Computed values

amorphous ternary oxide containing indium and zinc in a mole ratio of 1 to 5, O atom (bonded to 4 Zn; 3.21 Å from the defect) at interstitial H (charge +1; as a hydroxyl; nearest metals Zn at 2.2 Å, Zn at 2.3 Å, Zn at 2.4 Å, Zn at 2.5 Å and Zn at 2.6 Å) by LAK on r2SCAN geometries (remark: such values missed their lab check; a learned potential made the glass) -> quadrupole coupling C_Q of ¹⁷O 3.67 MHz
am-Ga2O3, O atom (bonded to 3 Ga; 3.33 Å from the defect) (the lower in coupling of 2 such) at an O vacancy (charge +2; the missing O was bonded to 3 Ga; nearest metals Ga at 1.7 Å, Ga at 2.0 Å, Ga at 2.8 Å, Ga at 3.3 Å and Ga at 3.3 Å) by LAK on r2SCAN geometries (remark: such values missed their lab check; a learned potential made the glass; includes a lasting rearrangement of the glass) -> quadrupole coupling C_Q of ¹⁷O 6.28 MHz
amorphous ternary oxide containing indium and zinc in a mole ratio of 2 to 1, O atom (bonded to 2 In and 1 Zn; 3.10 Å from the defect) at two interstitial H from a split H2 (charge 0; as one H on metal and a hydroxyl; the metals nearest to either H are Zn at 1.8 Å, In at 2.0 Å, Zn at 2.5 Å, In at 2.6 Å and In at 2.6 Å) by HSE06 on r2SCAN geometries (remark: such values missed their lab check; a learned potential made the glass) -> quadrupole coupling C_Q of ¹⁷O 5.32 MHz
amorphous Ga-Zn oxide (Ga:Zn = 1:1), O atom (bonded to 2 Ga and 2 Zn; to 2 Ga and 1 Zn without the defect; 3.05 Å from the defect) at an O vacancy holding one H (charge +1; as H on metal; the missing O was bonded to 2 Ga and 1 Zn; nearest metals Ga at 1.6 Å, Ga at 2.0 Å, Zn at 2.5 Å, Zn at 3.1 Å and Zn at 3.3 Å) by HSE06 on r2SCAN geometries (remark: such values missed their lab check; a learned potential made the glass) -> quadrupole coupling C_Q of ¹⁷O 3.39 MHz